orthorhombic CsRbLi2Cd2Te4 [C222]
functional: HSE
bulk elastic modulus: 18 GPa